Crystal & Space group & System & Method & Remark & Result & measured \\
\hline
RhMnNi$_2$Se$_8$ & #12 & - & rVV10 & not the ground state & atomic volume 20.0 Å^3/atom & - \\
NaSr$_3$Sb$_2$H & #71 & (100) face, film 11.8 angstroms in thickness & HISS+SOC & - & calculated E$_g$ 0.00 eV & - \\
La$_2$PtPd & #166 & - & DFT (PBEsol) & - & bulk modulus B$_0$ 75 GPa & - \\
MgPbSn$_2$Te$_4$ & #10 & Sb dopant on a Pb site (SbPb), sublattice concentration 1/4 & r2SCAN meta-GGA & doubtful & total spin moment per cell 0.268 μ_B; maximum atom-resolved spin moment 0.104 μ_B & - \\
Ba$_2$CaMg$_3$ & #123 & neutral Ba-site vacancy (VBa), 24 atoms per supercell & HISS & - & density of states within about 0.4 eV of the Fermi energy 0.828 states/eV per atom & - \\
SbSeO & - & Pb dopant on a Sb site (PbSb) in a sheet, sublattice concentration 1/10 & HSE06 hybrid DFT & doubtful & workfunction 4.67 eV & - \\
InAl$_2$As$_3$ & #1 & neutral antisite Al on the In sublattice (AlIn) (site 2 of 2), supercell size: 24 atoms, reference: pure elements & DFT-LDA & doubtful: it includes the strain energy of another functional's geometry & defect formation enthalpy ΔH$_f$ -0.54 eV & - \\
InB$_2$P$_2$As & #156 & - & DFT-LDA & - & density of states within about 0.4 eV of the Fermi energy 0.173 states/eV per atom & - \\
La$_5$GaSe$_4$ & #87 & (100) face, film 14.4 angstroms in thickness & r2SCAN+D4 & doubtful: it includes the strain energy of another functional's geometry & surface energy γ 0.99 J m⁻² & - \\
HfTaTi2Se8 & Cm & - & HSE06+D3(BJ) & - & density of states within about 0.4 eV of the Fermi energy 0.290 states/eV per atom & - \\
AgCuHgSiS$_4$ & #82 & (100) face, film 13.8 angstroms in thickness & r2SCAN meta-GGA & - & mean nearest-neighbor separation 2.252 Å; height difference between the highest and lowest nuclei in the film 13.63 Å; shortest interatomic distance 2.079 Å & - \\
TiPt & #62 & (001) face, film 8.2 angstroms in thickness & DFT (PBEsol) & - & mean nearest-neighbor separation 2.562 Å; height difference between the highest and lowest nuclei in the film 6.510 Å; shortest interatomic distance 2.501 Å & - \\
Mg$_4$RhPd$_2$Au & #166 & (11$\bar{2}$0) face, film 4.5 angstroms in thickness & HSE06 hybrid DFT & - & workfunction 3.78 eV & - \\
AlBiS$_2$ & #13 & (110) face, film 9.6 angstroms in thickness & r2SCAN meta-GGA & - & mean nearest-neighbor separation 2.378 Å; height difference between the highest and lowest nuclei in the film 9.806 Å; shortest interatomic distance 2.185 Å & - \\
BaMnAs$_2$O$_8$ & #12 & neutral interstitial H (H$_\text{i}$), 36 atoms per supercell & DSH & not the ground state & calculated maximum bandgap in the neighbourhood of the Fermi energy 4.252 eV; calculated electronic gap between occupied and empty levels 4.252 eV; total spin moment per cell 10 μ_B; maximum atom-resolved spin moment 3.542 μ_B & - \\
beta-CsBiS$_2$ & #14 & - & PBEsol+D3(BJ) & - & calculated direct gap E$_g$,dir 1.630 eV & band gap = 1.43 eV (β, CsSbS2 type) \\